{"compound": "trigonal ZnSnSSe", "space_group": "No. 156", "method": "revPBE", "remark": "doubtful", "harmonic mean of the directional hole effective masses [m0]": 0.603}
{"compound": "trigonal Al2InScAs4", "space_group": "No. 156", "method": "DFT (PBEsol)", "harmonic mean of the directional hole effective masses [m0]": 0.305}
{"compound": "W3MoSe6Te2", "space_group": "Pmm2", "method": "rSCAN", "harmonic mean of the directional hole effective masses [m0]": 0.916}
{"compound": "Cs3Bi", "space_group": "Fm-3m", "system": "at 2 GPa", "method": "r2SCAN meta-GGA", "harmonic mean of the directional hole effective masses [m0]": 0.650}
{"compound": "orthorhombic Cd5SSe2Te2", "space_group": "No. 44", "method": "DFT (PBEsol)", "harmonic mean of the directional hole effective masses [m0]": 0.134}
{"compound": "rhombohedral Zn3Cd2S5", "space_group": "No. 160", "system": "(11-20) biaxial strain, ε = -1%", "method": "mBJ", "harmonic mean of the directional hole effective masses [m0]": 0.724}
{"compound": "W2SSe3", "system": "sheet, +1.6% uniaxial strain in its plane, at right angles to a shortest lattice vector", "method": "r2SCAN meta-GGA", "harmonic mean of the directional hole effective masses [m0]": 0.410, "strain-induced change in total energy [meV/atom]": 3.013, "uniaxial membrane stress (negative in compression) [N/m]": 1.964}
{"compound": "rhombohedral Cd5STe4", "space_group": "No. 160", "method": "DFT (PBEsol)", "remark": "doubtful: the gap is so narrow that the bands may be inverted", "harmonic mean of the directional hole effective masses [m0]": 0.118}
{"compound": "trigonal Mo4SeTe7", "space_group": "No. 156", "system": "(0001) biaxial strain, ε = +1%", "method": "r2SCAN meta-GGA", "harmonic mean of the directional hole effective masses [m0]": 1.239}
{"compound": "monoclinic GeSn2N4", "space_group": "No. 6", "system": "at 4 GPa", "method": "r2SCAN meta-GGA", "remark": "doubtful", "harmonic mean of the directional hole effective masses [m0]": 1.805}
{"compound": "Ca3Mn2O7", "space_group": "Cmcm", "system": "-1.2% biaxial strain in the (001) plane", "method": "DFT (PBEsol)", "harmonic mean of the directional hole effective masses [m0]": 2.235, "largest on-site spin moment [μ_B]": 2.602, "strain-induced change in total energy [meV/atom]": 3.693, "⟨σ_∥⟩ (tension positive) [GPa]": -4.254}
{"compound": "trigonal Pb6S5Se", "space_group": "No. 164", "system": "under biaxial strain of +4.5% in the (0001) plane, other dimensions fixed", "method": "DFT (PBE)", "harmonic mean of the directional hole effective masses [m0]": 0.191, "strain-induced change in total energy [meV/atom]": 36.41, "⟨σ_∥⟩ (tension positive) [GPa]": 4.334}
{"compound": "GaInSeTe", "system": "sheet", "method": "SCAN", "harmonic mean of the directional hole effective masses [m0]": 0.209}
{"compound": "orthorhombic TiZrHf2O8", "space_group": "No. 25", "system": "at 10 GPa", "method": "optB88-vdW", "remark": "doubtful: the differences between the cells may be largely numerical noise or rounding", "harmonic mean of the directional hole effective masses [m0]": 1.140}
{"compound": "rhombohedral Al2ScB2N5", "space_group": "No. 160", "method": "DFT-LDA", "harmonic mean of the directional hole effective masses [m0]": 0.803}
{"compound": "orthorhombic Sc3InN4", "space_group": "No. 25", "system": "under biaxial strain of +3% in the (001) plane, other dimensions fixed", "method": "r2SCAN meta-GGA", "remark": "doubtful", "harmonic mean of the directional hole effective masses [m0]": 0.414}